Within DFT-r2SCAN, neutral interstitial Li (Li(i)) in K3CuC4N4 [R3c] (24-atom simulation cell, with respect to the elemental phases) is found to have a formation energy of 0.87 eV.

Within PET-OMAD-S (machine-learned potential), Pd substituting for Pt in LiLaPtSn [F-43m] (1 in 8) is found to have a substitution energy of 0.32 eV.

Within MS0, SrGeF [R-3m] is found to have a calculated minimum direct band gap of 0.691 eV.

The (10-10) surface of Au5Al [P-62m] (17.2 Å thin film) was studied in DFT-PBEsol, where its mean distance to the closest neighbouring atom equals 2.760 Å, its slab thickness between the outermost nuclei equals 15.60 Å and its separation of the closest pair of atoms equals 2.645 Å.

IrSiTe [P2_1/c] was studied in PET-OMat-S+D3(BJ) (machine-learned potential), where its volume equals 19.1 Å3/atom.

Within r2SCAN+SOC, Zr substituting for Hf (Zr(Hf)) in ScHfP2 [I4_1/amd] (1/8 substitution) is found to have a substitution energy of -0.27 eV.

A neutral Se-site vacancy (V(Se)) (6-fold site) in a sheet of Bi2SSe2 (35-atom host supercell) was studied in DFT-PBEsol (remark: doubtful), where its E_vac − E_VBM equals 5.53 eV.

Within DFT-r2SCAN, Ga6Al3As5TeSb3 [P31m] (pair arrangement: intermediate) is found to have a lattice constant a of 7.249 Å, a c of 20.44 Å and a shortest Te–Te distance of 6.537 Å.